Calculated properties

cubic O3SrTi, Sc dopant on a Sr site (Sc(Sr)) by hybrid DFT (HSE06) => distance between Sc and its nearest neighbor O in the +1 charge state 2.04 Å, scandium displacement from the lattice site in the +1 charge state 0.78 Å
tetragonal O3PbTi, Sc dopant on a Pb site (Sc(Pb)) by hybrid DFT (HSE06) => distance between Sc and its nearest neighbor O in the +1 charge state 2.07 Å, scandium displacement from the lattice site in the +1 charge state 0.49 Å, distance between Sc and its nearest neighbor O in the 0 charge state 2.08 Å, scandium displacement from the lattice site in the 0 charge state 0.49 Å
hafnon (HfO4Si), Sc dopant on a Si site (Sc(Si)) by DD-RSH-CAM (remark: this charge state isn't settled) => distance between Sc and its nearest neighbor O in the +3 charge state 1.87 Å, scandium displacement from the lattice site in the +3 charge state 1.71 Å, distance between Sc and its nearest neighbor O in the +2 charge state 1.87 Å, scandium displacement from the lattice site in the +2 charge state 1.41 Å, distance between Sc and its nearest neighbor O in the -1 charge state 1.88 Å, scandium displacement from the lattice site in the -1 charge state 0.00 Å